Q: What does revPBE give for a slab cut parallel to the (0001) plane of Ru2Ir (about 13 Å thick ({111} on the underlying cubic axes))?
A: The density of states within about 0.2 eV of the Fermi level is 1.164 states/eV per atom.

Q: What does DFT (PBE) give for MnAu2(110) surface (I4/mmm) (11.8 Å film)?
A: The density of states within about 0.2 eV of the Fermi level is 0.436 states/eV per atom, the spin polarisation near the Fermi level is -26.46 % and the largest spin moment on one atom is 4.134 μB.

Task: estimate the DFT (LDA) result for ZrSeTe (P3m1).
Answer: density of states within about 0.2 eV of the Fermi level 0.272 states/eV per atom and mean Fermi velocity 4.249 10⁵ m/s

Q: What does DFT (PBEsol) give for Cu2Al3(001) surface (Immm) (13.9 Å film)?
A: The density of states within about 0.2 eV of the Fermi level is 0.326 states/eV per atom.